Simulation summary

According to r²SCAN, B trapped at a vacancy of Al in Al3Sc (Pm-3m, No. 221) (B coordinated by 4 Al and 4 Sc) (remark: not checked against measurements) has a binding energy of interstitial B to the vacancy (positive if they attract, without zero-point energy) of 0.78 eV and a binding energy of interstitial B to the vacancy (positive if they attract, with zero-point energy) of 0.85 eV.

According to r²SCAN+rVV10, the reaction Zn* + F* + SiBr4(g) → ZnBr* + SiFBr3(g) at a top Zn atom (originally bonded to 5 F) on ZnF2 (110) surface (A = 1.65 nm² per surface cell) (remark: not checked against measurements) has a reaction energy of the ligand's uptake of -0.97 eV.